Compound & Space group & Functional & Result \\
\hline
Ga₂MgTe₄ & I422 & r²SCAN+rVV10 & shortest Ga–Te bond length 2.63 Å; shortest Mg–Te bond length 3.32 Å \\
MnCuLaSe₃ & P2₁/m & r2SCAN & shortest Cu–Se bond length 2.46 Å; shortest Mn–Se bond length 2.65 Å; shortest La–Se bond length 3.01 Å \\
Y2Rh3IrP4 & P-4m2 & r2SCAN & shortest Rh–P bond length 2.31 Å; shortest Ir–P bond length 2.44 Å; shortest Y–P bond length 3.07 Å \\
InPtPd₁₄ & Amm2 & r2SCAN & shortest Pd–Pt bond length 2.76 Å; shortest Pd–In bond length 2.77 Å; smallest palladium–palladium separation d_min 2.77 Å \\
SmRbCs₂F₆ & P2₁/c & r2SCAN & shortest Sm–F bond length 2.24 Å; shortest Rb–F bond length 2.74 Å; shortest Cs–F bond length 2.99 Å \\
Ni₂NbTeSe & Pnma & r²SCAN+rVV10 & shortest Ni–Se bond length 2.35 Å; shortest Ni–Te bond length 2.53 Å; shortest Nb–Se bond length 2.65 Å \\
CrCe₆Si₂S₁₄ & P1 & r2SCAN & shortest Si–S bond length 2.10 Å; shortest Cr–S bond length 2.48 Å; shortest Ce–S bond length 2.82 Å \\
TiU₂Rb₃Te₆ & C2/m & r²SCAN+rVV10 & shortest Ti–Te bond length 2.97 Å; shortest U–Te bond length 3.12 Å; shortest Rb–Te bond length 3.57 Å \\
C₉H₃FMn₂O₆ & C2/c & r²SCAN+rVV10 & shortest H–C bond length 1.08 Å; shortest C–O bond length 1.24 Å; smallest carbon–carbon separation d_min 1.39 Å; shortest Mn–O bond length 2.03 Å; shortest Mn–F bond length 2.13 Å \\
NiSrSi & Pnma & r2SCAN & shortest Ni–Si bond length 2.21 Å; shortest Sr–Ni bond length 2.98 Å \\
Pd₂Ni₄Sc₂B & P4/mmm & r2SCAN & shortest Ni–B bond length 1.91 Å; shortest Ni–Pd bond length 2.69 Å; shortest Sc–Ni bond length 2.69 Å \\
LaMgPd4Sb2 & R-3m & r2SCAN & shortest Mg–Pd bond length 2.57 Å; shortest Pd–Sb bond length 2.67 Å; shortest La–Pd bond length 3.20 Å \\
Ga₂MgLa₈ & Immm & r2SCAN & smallest lanthanum–lanthanum separation d_min 2.95 Å; shortest La–Ga bond length 3.25 Å; shortest La–Mg bond length 3.48 Å \\
Sr2AgZn4Ga3 & P-4m2 & r2SCAN & shortest Zn–Ga bond length 2.53 Å; shortest Ag–Zn bond length 2.60 Å; shortest Sr–Ga bond length 3.36 Å \\
Pt₅Sc₄Ca & P4/mmm & r2SCAN & shortest Sc–Pt bond length 2.74 Å; shortest Ca–Pt bond length 3.13 Å \\
ordered Ba₀.₅Sr₀.₅Zn & P4/mmm & r2SCAN & shortest Sr–Zn bond length 3.36 Å; shortest Ba–Zn bond length 3.54 Å \\